Relaxed structures from a DFT study of these cases:
- a Si vacancy with added H near the interface of Si3N4 on Si(001)
- a Si vacancy near the interface of Si3N4 on Si(001)

They can include metastable forms and reference structures, such as a clean host or a free molecule. Learned potentials proposed many of the starting structures, and made any amorphous part.

A periodic cell (H19N72Si162, charge -1), relaxed in HSE06:
253
Lattice="11.5491 0 0 0 11.5491 0 0.5542 0.4135 28.1478" pbc="T T T"
N 6.872 3.534 0.034
Si 6.56 8.945 0.03
N 11.415 5.011 0.103
N 6.554 10.632 0.121
H 0.101 5.983 0.256
N 4.047 3.943 0.461
N 4.159 0.225 0.574
Si 9.711 0.455 0.794
Si 9.929 4.556 0.98
Si 9.718 8.472 0.959
Si 2.493 3.466 1.139
Si 5.646 3.806 1.21
Si 2.553 11.525 1.237
Si 2.828 7.733 1.343
Si 5.647 11.414 1.409
Si 5.219 7.84 1.556
Si 9.968 2.371 2.212
Si 2.137 5.667 2.338
Si 9.78 6.396 2.367
Si 5.893 5.812 2.505
Si 9.638 10.209 2.475
Si 5.994 1.923 2.572
Si 2.179 9.649 2.583
Si 2.276 1.815 2.702
Si 5.723 9.686 2.932
Si 8.04 2.176 3.719
Si 0.198 6.068 3.689
Si 0.207 2.167 3.78
Si 7.882 6.062 3.763
Si 0.109 9.899 3.76
Si 3.975 5.784 3.883
Si 7.834 9.863 3.95
Si 4.153 1.946 4.055
Si 3.851 9.751 4.226
Si 0.192 4.13 5.103
Si 7.939 4.097 5.113
Si 0.184 7.939 5.125
Si 0.176 0.244 5.181
Si 7.903 0.289 5.218
Si 7.862 7.898 5.231
Si 4.056 3.945 5.301
Si 3.959 7.712 5.314
Si 4.015 0.141 5.495
Si 9.84 4.091 6.512
Si 9.826 7.871 6.527
Si 9.823 0.209 6.585
Si 2.07 4.056 6.561
Si 6.031 4.055 6.558
Si 2.029 7.864 6.606
Si 5.942 7.855 6.592
Si 2.018 0.225 6.682
Si 6.026 0.208 6.68
Si 9.83 2.182 7.903
Si 9.829 5.983 7.937
Si 9.825 9.785 7.906
Si 2.047 2.177 7.98
Si 5.993 2.171 7.974
Si 2.06 5.957 7.961
Si 5.979 5.955 7.961
Si 2.073 9.788 7.962
Si 5.986 9.775 7.963
Si 4.02 2.183 9.282
Si 7.932 2.185 9.302
Si 11.697 2.186 9.345
Si 4.016 5.99 9.286
Si 7.903 5.99 9.311
Si 4.026 9.798 9.288
Si 7.922 9.754 9.296
Si 11.712 9.767 9.325
Si 11.724 5.968 9.351
Si 7.945 0.192 10.545
Si 4.031 0.21 10.572
Si 11.716 0.196 10.595
Si 4.014 4.097 10.67
Si 7.911 4.103 10.702
Si 4.023 7.886 10.698
Si 7.884 7.871 10.736
Si 11.738 4.088 10.753
Si 11.738 7.869 10.751
Si 6.009 0.221 11.834
Si 2.101 0.232 11.918
Si 5.942 4.154 12.012
Si 9.816 11.69 11.96
Si 2.143 4.132 12.108
Si 9.815 4.085 12.102
Si 9.804 7.797 12.111
Si 2.132 7.902 12.129
Si 5.927 7.904 12.1
Si 5.978 2.132 13.165
Si 2.081 2.119 13.289
Si 9.804 2.067 13.282
Si 9.797 9.776 13.348
Si 5.949 9.957 13.3
Si 2.111 9.94 13.356
Si 5.875 5.989 13.525
Si 9.812 5.925 13.609
Si 2.174 6.006 13.584
H 4.745 2.057 14.003
Si 7.845 2.014 14.535
Si 11.733 2.025 14.607
Si 4.046 10.377 14.642
Si 7.859 9.76 14.67
Si 11.714 9.793 14.7
Si 7.794 5.846 14.908
Si 11.794 5.921 14.982
Si 4.045 6.043 15.07
Si 4.117 8.413 15.89
Si 7.826 11.718 15.945
Si 11.646 11.717 16.024
Si 7.826 3.73 16.088
Si 11.757 3.78 16.123
Si 7.761 7.874 16.126
Si 11.848 7.983 16.229
Si 3.994 0.664 16.304
Si 3.964 3.141 16.611
H 9.617 9.803 17.136
Si 9.685 0.682 17.284
Si 9.792 3.158 17.267
Si 9.74 8.308 17.284
Si 5.88 8.529 17.436
Si 2.369 8.681 17.383
Si 6.018 11.673 17.453
Si 1.968 11.762 17.453
Si 6.166 3.089 17.689
Si 1.807 3.173 17.794
N 6.082 10.093 18.206
N 2.091 10.214 18.281
N 1.488 1.548 18.548
N 6.404 1.464 18.538
N 2.766 7.415 18.524
H 6.317 6.579 18.651
N 5.631 7.329 18.674
N 9.798 3.97 18.879
N 6.65 4.273 18.949
H 11.587 7.161 18.868
H 6.833 10.047 18.902
N 1.342 4.445 18.964
N 4.02 5.066 19.433
Si 4.17 6.797 19.373
Si 9.903 11.138 19.411
Si 1.358 7.309 19.515
N 11.113 9.877 19.452
Si 9.811 8.695 19.6
Si 8.226 4.037 19.686
Si 11.325 4.202 19.766
Si 1.227 10.12 19.802
Si 0.701 1.306 20.108
N 8.723 10.04 20.102
Si 5.367 4.259 20.178
Si 2.478 4.863 20.25
N 10.599 0.803 20.341
Si 6.453 1.658 20.265
H 9.984 1.582 20.55
N 1.617 8.696 20.547
N 7.833 2.617 20.669
N 5.114 2.665 20.71
N 0.457 2.877 20.685
N 1.75 6.304 20.793
N 1.559 11.492 20.849
H 4.001 10.216 20.898
N 9.304 7.751 20.99
N 8.393 5.046 21.091
H 6.121 8.638 21.077
N 4.157 7.149 21.162
N 10.952 5.051 21.27
N 6.009 0.545 21.55
Si 2.577 7.691 21.513
H 6.519 5.755 21.574
Si 8.351 9.2 21.591
N 5.782 5.069 21.654
Si 9.601 6.141 21.68
N 3.09 4.353 21.808
N 6.626 9.205 21.755
N 3.994 10.389 21.902
Si 8.297 3.604 22.02
Si 11.242 3.486 22.061
Si 4.883 1.771 22.166
Si 4.288 5.68 22.188
Si 2.648 11.455 22.236
Si 5.706 10.557 22.31
N 3.168 1.556 22.372
N 9.778 2.795 22.418
H 11.601 8.704 22.437
Si 2.503 3.092 22.834
H 11.021 11.574 22.808
N 11.313 7.95 23.047
N 2.417 8.063 23.105
N 0.822 3.041 23.228
N 8.976 9.539 23.223
N 9.285 6.415 23.418
N 7.986 3.811 23.734
N 5.439 2.016 23.826
Si 9.821 8.082 23.816
N 2.098 10.829 23.814
N 10.892 11.529 23.818
N 8.225 0.942 23.876
Si 9.1 2.417 23.927
N 4.227 5.93 23.901
Si 1.111 7.416 23.928
N 6.06 10.805 24.019
N 1.37 5.777 24.099
Si 9.232 11.076 24.178
H 4.43 7.917 24.252
Si 2.665 9.238 24.304
Si 6.588 0.867 24.448
N 3.084 3.512 24.374
H 0.613 5.261 24.535
Si 8.398 5.329 24.486
Si 2.84 5.187 24.737
N 4.296 8.818 24.699
Si 11.986 2.738 24.847
Si 0.802 11.536 24.773
N 7.045 6.292 24.897
Si 5.495 5.631 25.011
N 10.279 2.513 25.091
Si 4.468 2.782 25.069
N 1.402 8.427 25.316
Si 5.556 9.759 25.298
N 1.296 1.479 25.539
N 10.098 8.398 25.544
N 5.234 4.132 25.786
N 11.952 4.079 25.909
N 8.808 10.828 25.855
N 9.128 4.899 26.019
N 11.895 10.711 26.145
N 6.577 0.997 26.192
Si 11.662 9.036 26.249
N 3.93 1.717 26.316
Si 10.312 3.729 26.26
N 6.982 8.831 26.288
Si 8.821 9.218 26.349
Si 6.766 7.065 26.446
N 2.819 5.328 26.482
N 4.757 10.563 26.539
N 5.19 6.511 26.56
Si 2.313 1.71 26.941
Si 5.043 0.621 27.003
H 4.028 10.033 26.994
Si 8.003 11.929 27.031
Si 4.443 5.055 27.063
Si 1.427 4.566 27.16
H 10.254 3.258 27.646
Si 8.589 5.089 27.684
N 7.783 6.582 27.699
Si 11.998 11.072 27.821
N 9.033 1.319 27.901
N 2.074 3.177 27.938
N 11.601 9.248 28.017
N 2.037 11.882 28
H 7.764 2.981 28.126
H 8.377 7.317 28.071
H 3.002 8.335 28.063
N 8.842 8.993 28.057

A periodic cell (H19N72Si162, charge -1, net moment 2 μB), relaxed in HSE06:
253
Lattice="11.5491 0 0 0 11.5491 0 0.5542 0.4135 28.1478" pbc="T T T"
N 6.869 3.533 0.034
Si 6.558 8.943 0.029
N 11.413 5.01 0.101
N 6.553 10.63 0.123
H 0.098 5.982 0.255
N 4.043 3.942 0.461
N 4.156 0.222 0.574
Si 9.709 0.454 0.795
Si 9.928 4.553 0.979
Si 9.716 8.471 0.959
Si 2.489 3.466 1.139
Si 5.642 3.804 1.21
Si 2.549 11.524 1.237
Si 2.819 7.732 1.342
Si 5.643 11.411 1.409
Si 5.211 7.839 1.552
Si 9.963 2.37 2.213
Si 2.129 5.666 2.338
Si 9.774 6.394 2.365
Si 5.884 5.812 2.503
Si 9.631 10.208 2.474
Si 5.987 1.922 2.572
Si 2.169 9.648 2.582
Si 2.269 1.815 2.701
Si 5.714 9.683 2.93
Si 8.031 2.175 3.718
Si 0.189 6.066 3.69
Si 0.199 2.164 3.781
Si 7.873 6.061 3.758
Si 0.099 9.897 3.761
Si 3.966 5.783 3.881
Si 7.824 9.862 3.945
Si 4.145 1.944 4.055
Si 3.841 9.75 4.225
Si 0.178 4.127 5.105
Si 7.926 4.097 5.109
Si 0.169 7.936 5.128
Si 0.161 0.242 5.183
Si 7.888 0.287 5.214
Si 7.848 7.896 5.224
Si 4.043 3.944 5.3
Si 3.948 7.71 5.312
Si 4.002 0.14 5.494
Si 9.822 4.089 6.511
Si 9.805 7.869 6.526
Si 9.803 0.207 6.583
Si 2.057 4.054 6.559
Si 6.018 4.054 6.556
Si 2.018 7.862 6.605
Si 5.931 7.853 6.589
Si 2.005 0.223 6.681
Si 6.012 0.206 6.678
Si 9.8 2.18 7.901
Si 9.804 5.981 7.936
Si 9.8 9.783 7.903
Si 2.027 2.175 7.978
Si 5.973 2.169 7.972
Si 2.047 5.954 7.96
Si 5.966 5.954 7.958
Si 2.06 9.786 7.961
Si 5.973 9.772 7.96
Si 4.001 2.181 9.28
Si 7.904 2.182 9.31
Si 11.669 2.185 9.334
Si 4.006 5.989 9.283
Si 7.88 5.981 9.321
Si 11.701 5.975 9.338
Si 4.017 9.795 9.285
Si 7.9 9.755 9.305
Si 11.689 9.761 9.312
Si 4.007 0.207 10.568
Si 7.905 0.195 10.562
Si 11.673 0.188 10.572
Si 3.986 4.096 10.667
Si 7.864 4.09 10.723
Si 11.69 4.097 10.729
Si 4.013 7.884 10.697
Si 7.869 7.867 10.737
Si 11.723 7.871 10.746
Si 2.055 0.213 11.877
Si 5.964 0.231 11.866
Si 5.887 4.136 12.049
Si 9.788 11.688 11.959
Si 9.782 4.082 12.101
Si 2.089 4.153 12.065
Si 9.792 7.795 12.109
Si 2.12 7.907 12.124
Si 5.916 7.897 12.101
Si 2.063 2.123 13.214
Si 5.968 2.124 13.214
Si 9.81 2.065 13.282
Si 9.792 9.773 13.346
Si 5.942 9.946 13.303
Si 2.105 9.947 13.35
Si 5.858 5.988 13.536
Si 9.799 5.923 13.608
Si 2.158 6.007 13.571
H 3.304 2.075 14.042
Si 7.848 2.01 14.542
Si 11.742 2.026 14.596
Si 4.046 10.377 14.642
Si 7.857 9.757 14.67
Si 11.712 9.791 14.697
Si 7.785 5.84 14.91
Si 11.787 5.921 14.977
Si 4.026 6.044 15.071
Si 4.112 8.411 15.886
Si 7.841 11.713 15.948
Si 11.662 11.719 16.017
Si 7.837 3.726 16.094
Si 11.771 3.78 16.118
Si 7.761 7.869 16.125
Si 11.848 7.982 16.227
Si 4.032 0.662 16.306
Si 4.012 3.143 16.626
H 9.616 9.8 17.134
Si 9.703 0.68 17.28
Si 9.807 3.157 17.267
Si 9.741 8.306 17.284
Si 5.882 8.525 17.431
Si 2.372 8.678 17.381
Si 1.988 11.763 17.447
Si 6.039 11.667 17.462
Si 6.188 3.077 17.702
Si 1.827 3.176 17.79
N 6.091 10.085 18.208
N 2.099 10.215 18.277
N 1.506 1.549 18.541
N 6.434 1.453 18.549
N 2.771 7.413 18.522
H 6.319 6.573 18.643
N 5.635 7.324 18.668
N 9.81 3.968 18.879
H 11.592 7.16 18.87
H 6.84 10.031 18.905
N 6.664 4.27 18.953
N 1.354 4.445 18.961
N 4.03 5.064 19.434
Si 4.175 6.795 19.371
N 11.122 9.874 19.449
Si 9.914 11.136 19.407
Si 1.364 7.308 19.515
Si 9.819 8.694 19.6
Si 8.238 4.035 19.689
Si 11.337 4.201 19.765
Si 1.236 10.119 19.799
Si 0.716 1.306 20.102
N 8.734 10.041 20.103
Si 5.378 4.256 20.178
Si 2.487 4.862 20.25
N 10.613 0.804 20.333
Si 6.469 1.653 20.272
H 9.998 1.583 20.54
N 1.626 8.695 20.545
N 7.845 2.617 20.675
N 5.127 2.661 20.71
N 0.468 2.876 20.683
N 1.758 6.303 20.793
N 1.57 11.491 20.844
H 4.009 10.213 20.899
N 9.312 7.751 20.991
N 8.403 5.046 21.093
H 6.128 8.636 21.078
N 4.164 7.148 21.161
N 10.962 5.049 21.269
Si 2.584 7.69 21.513
N 6.019 0.543 21.556
H 6.528 5.754 21.574
Si 8.359 9.2 21.591
N 5.79 5.068 21.655
Si 9.611 6.141 21.681
N 3.098 4.351 21.808
N 6.634 9.204 21.754
N 4.002 10.388 21.903
Si 8.306 3.605 22.024
Si 11.251 3.484 22.06
Si 4.891 1.77 22.168
Si 4.296 5.678 22.188
Si 2.655 11.454 22.235
Si 5.713 10.555 22.312
N 3.176 1.554 22.372
N 9.787 2.795 22.421
H 11.604 8.705 22.439
Si 2.51 3.09 22.833
H 11.023 11.574 22.809
N 11.316 7.949 23.046
N 2.421 8.062 23.104
N 0.829 3.038 23.227
N 8.981 9.538 23.224
N 9.291 6.414 23.42
N 7.992 3.809 23.735
N 5.443 2.015 23.828
Si 9.825 8.081 23.817
N 2.101 10.828 23.813
N 10.895 11.529 23.818
N 8.229 0.941 23.878
Si 9.106 2.415 23.929
N 4.233 5.929 23.9
Si 1.115 7.415 23.927
N 6.065 10.802 24.022
N 1.374 5.776 24.096
Si 9.235 11.075 24.18
H 4.433 7.915 24.253
Si 2.668 9.237 24.304
Si 6.591 0.865 24.449
N 3.089 3.511 24.374
H 0.618 5.26 24.532
Si 8.403 5.327 24.488
Si 2.844 5.186 24.736
N 4.298 8.817 24.7
Si 11.99 2.738 24.846
Si 0.806 11.535 24.772
N 7.049 6.29 24.899
Si 5.499 5.63 25.011
N 10.284 2.511 25.093
Si 4.471 2.78 25.071
N 1.404 8.427 25.315
Si 5.558 9.757 25.299
N 1.299 1.479 25.538
N 10.101 8.397 25.545
N 5.236 4.131 25.788
N 11.955 4.08 25.906
N 8.809 10.827 25.857
N 9.131 4.896 26.022
N 11.897 10.71 26.145
N 6.577 0.995 26.194
Si 11.664 9.035 26.249
N 3.931 1.716 26.317
Si 10.317 3.728 26.262
N 6.983 8.829 26.289
Si 8.822 9.217 26.35
Si 6.769 7.064 26.448
N 2.82 5.329 26.48
N 4.757 10.561 26.539
N 5.193 6.509 26.56
Si 2.314 1.71 26.941
Si 5.042 0.619 27.004
H 4.028 10.031 26.994
Si 8.002 11.928 27.033
Si 4.444 5.054 27.063
Si 1.428 4.566 27.158
H 10.266 3.258 27.648
Si 8.588 5.086 27.685
N 7.784 6.58 27.701
Si 11.997 11.072 27.82
N 9.031 1.32 27.901
N 2.073 3.177 27.937
N 11.6 9.249 28.017
N 2.035 11.882 28
H 7.759 2.979 28.126
H 8.379 7.314 28.073
H 2.993 8.334 28.061
N 8.841 8.992 28.058

A periodic cell (H19N72Si162, charge -2, net moment 1 μB), relaxed in HSE06:
253
Lattice="11.5491 0 0 0 11.5491 0 0.5542 0.4135 28.1478" pbc="T T T"
N 6.871 3.538 0.032
Si 6.562 8.946 0.033
N 11.415 5.012 0.094
N 6.555 10.632 0.12
H 0.115 5.977 0.265
N 4.047 3.947 0.459
N 4.16 0.224 0.573
Si 9.712 0.456 0.795
Si 9.933 4.559 0.98
Si 9.719 8.471 0.962
Si 2.494 3.472 1.14
Si 5.646 3.812 1.212
Si 2.553 11.529 1.24
Si 2.828 7.744 1.348
Si 5.649 11.418 1.411
Si 5.22 7.846 1.56
Si 9.968 2.376 2.212
Si 2.137 5.678 2.343
Si 9.781 6.399 2.367
Si 5.892 5.819 2.51
Si 9.638 10.213 2.474
Si 5.992 1.931 2.573
Si 2.178 9.659 2.591
Si 2.275 1.824 2.702
Si 5.725 9.694 2.937
Si 8.037 2.189 3.719
Si 0.196 6.08 3.694
Si 0.207 2.179 3.78
Si 7.883 6.072 3.766
Si 0.106 9.911 3.767
Si 3.974 5.796 3.889
Si 7.836 9.875 3.954
Si 4.151 1.958 4.058
Si 3.852 9.763 4.233
Si 0.188 4.141 5.108
Si 7.937 4.108 5.116
Si 0.175 7.951 5.135
Si 0.171 0.261 5.186
Si 7.9 0.305 5.219
Si 7.864 7.909 5.234
Si 4.053 3.957 5.307
Si 3.958 7.725 5.324
Si 4.012 0.156 5.5
Si 9.835 4.106 6.518
Si 9.819 7.888 6.547
Si 9.817 0.237 6.588
Si 2.066 4.068 6.566
Si 6.03 4.068 6.563
Si 2.022 7.878 6.612
Si 5.946 7.869 6.597
Si 2.014 0.243 6.685
Si 6.024 0.227 6.684
Si 9.819 2.206 7.918
Si 9.816 9.82 7.909
Si 2.042 2.193 7.989
Si 5.987 2.187 7.984
Si 2.054 5.97 7.968
Si 5.981 5.969 7.966
Si 9.821 5.991 7.954
Si 2.066 9.806 7.964
Si 5.988 9.793 7.963
Si 4.014 2.202 9.294
Si 7.92 2.211 9.323
Si 4.016 6.007 9.283
Si 7.894 5.989 9.335
Si 4.026 9.818 9.279
Si 7.918 9.797 9.308
Si 11.701 9.804 9.324
Si 11.69 2.212 9.355
Si 11.719 5.975 9.365
Si 4.026 0.217 10.571
Si 7.91 0.232 10.583
Si 11.711 0.227 10.609
Si 4.008 4.125 10.675
Si 4.023 7.909 10.687
Si 7.891 7.9 10.718
Si 11.727 7.899 10.732
Si 7.868 4.107 10.755
Si 11.743 4.101 10.784
Si 2.101 0.303 11.92
Si 5.97 0.322 11.885
Si 9.804 11.722 11.971
Si 2.156 4.127 12.132
Si 5.89 4.124 12.081
Si 9.803 4.076 12.116
Si 9.803 7.809 12.106
Si 2.118 7.931 12.1
Si 5.942 7.931 12.071
Si 5.626 2.143 13.326
Si 9.803 2.073 13.332
Si 9.798 9.79 13.341
Si 2.107 9.976 13.321
Si 5.957 9.988 13.268
Si 2.399 2.13 13.361
Si 5.843 6.044 13.506
Si 9.812 5.928 13.606
Si 2.209 6.06 13.56
Si 0.317 2.028 14.538
Si 7.712 2.017 14.472
Si 4.051 10.402 14.603
Si 7.854 9.771 14.659
Si 11.724 9.8 14.687
Si 7.773 5.851 14.882
Si 11.821 5.926 14.955
Si 4.052 6.208 15.075
H 3.968 3.694 15.556
Si 4.123 8.487 15.868
Si 7.822 11.739 15.921
Si 11.673 11.738 15.989
Si 7.828 3.714 16.053
Si 11.783 3.765 16.087
Si 7.76 7.871 16.106
Si 11.855 7.979 16.211
Si 4.02 0.527 16.345
Si 3.995 2.867 16.784
H 9.621 9.799 17.145
Si 9.701 0.681 17.248
Si 9.805 3.151 17.236
Si 9.741 8.3 17.264
Si 5.891 8.52 17.426
Si 2.371 8.668 17.373
Si 6.059 11.622 17.478
Si 1.963 11.716 17.458
Si 6.226 3.044 17.699
Si 1.786 3.134 17.796
N 6.136 10.055 18.242
N 2.074 10.182 18.301
N 2.769 7.404 18.522
N 6.451 1.427 18.555
N 1.481 1.513 18.554
H 6.294 6.531 18.584
N 5.636 7.302 18.654
N 9.807 3.955 18.868
H 11.591 7.14 18.863
H 6.914 9.995 18.907
N 6.666 4.247 18.952
N 1.352 4.413 18.967
N 4.03 5.048 19.432
Si 4.175 6.781 19.355
Si 9.898 11.127 19.387
Si 1.361 7.293 19.507
N 11.104 9.863 19.46
Si 9.806 8.68 19.583
Si 8.242 4.021 19.684
Si 11.329 4.183 19.76
Si 1.215 10.096 19.811
Si 0.691 1.282 20.109
N 8.716 10.027 20.089
Si 5.379 4.242 20.17
Si 2.488 4.844 20.242
N 10.587 0.784 20.339
Si 6.472 1.639 20.273
H 9.975 1.568 20.533
N 1.604 8.672 20.557
N 5.124 2.646 20.704
N 7.845 2.606 20.68
N 0.45 2.855 20.685
N 1.757 6.284 20.785
H 4.003 10.193 20.901
N 1.549 11.471 20.86
N 9.31 7.743 20.989
N 8.401 5.037 21.088
H 6.131 8.641 21.064
N 4.161 7.134 21.154
N 10.958 5.039 21.265
Si 2.579 7.669 21.509
N 6.018 0.534 21.56
N 5.791 5.052 21.649
H 6.525 5.742 21.562
Si 8.357 9.194 21.582
Si 9.607 6.133 21.674
N 3.097 4.337 21.805
N 6.631 9.193 21.758
N 3.998 10.379 21.903
Si 8.301 3.6 22.023
Si 11.246 3.476 22.058
Si 4.887 1.76 22.163
Si 4.296 5.667 22.178
Si 2.648 11.443 22.233
Si 5.711 10.545 22.311
N 3.172 1.543 22.371
N 9.782 2.794 22.428
H 11.605 8.675 22.41
Si 2.508 3.08 22.831
H 11.025 11.564 22.807
N 11.318 7.944 23.047
N 2.424 8.05 23.102
N 0.826 3.033 23.227
N 8.98 9.535 23.218
N 9.29 6.409 23.415
N 7.986 3.807 23.737
N 5.441 2.009 23.824
Si 9.825 8.078 23.811
N 2.102 10.82 23.816
N 10.897 11.524 23.817
N 8.227 0.937 23.877
Si 9.101 2.413 23.931
N 4.235 5.92 23.893
Si 1.115 7.409 23.925
N 6.063 10.796 24.021
N 1.375 5.769 24.094
H 4.436 7.911 24.25
Si 9.236 11.071 24.175
Si 2.669 9.228 24.301
Si 6.59 0.86 24.446
N 3.088 3.503 24.372
H 0.619 5.252 24.53
Si 8.403 5.325 24.485
Si 2.846 5.179 24.73
N 4.299 8.81 24.7
Si 11.987 2.732 24.846
Si 0.807 11.53 24.771
N 7.05 6.288 24.896
Si 5.5 5.625 25.006
N 10.281 2.506 25.095
Si 4.472 2.776 25.068
N 1.404 8.42 25.314
Si 5.558 9.752 25.3
N 1.3 1.475 25.537
N 10.101 8.395 25.541
N 5.237 4.128 25.784
N 11.955 4.074 25.906
N 8.81 10.824 25.853
N 9.132 4.896 26.019
N 11.9 10.706 26.144
N 6.578 0.992 26.19
Si 11.665 9.032 26.248
N 3.933 1.712 26.315
Si 10.316 3.725 26.262
N 6.983 8.828 26.287
Si 8.823 9.215 26.348
Si 6.769 7.063 26.444
N 2.822 5.325 26.474
N 4.756 10.559 26.539
N 5.193 6.507 26.554
Si 2.316 1.708 26.941
Si 5.045 0.617 27.004
H 4.032 10.028 27
Si 8.005 11.927 27.03
Si 4.445 5.052 27.059
Si 1.43 4.564 27.155
H 10.261 3.257 27.648
Si 8.593 5.089 27.684
N 7.787 6.582 27.695
Si 12 11.071 27.82
N 9.036 1.319 27.895
N 2.078 3.177 27.934
N 11.601 9.247 28.015
N 2.039 11.881 28
H 7.76 2.984 28.127
H 8.376 7.317 28.073
H 3.008 8.35 28.066
N 8.843 8.993 28.056
